Simulation summary

RbNaZn2P2 [Pmma, no. 51], ion: Na, by: vacancy by the learned potential PET-MAD (on structures that it relaxed and DFT didn't) => MLIP energy barrier for sodium migration via the vacancy mechanism 0.46 eV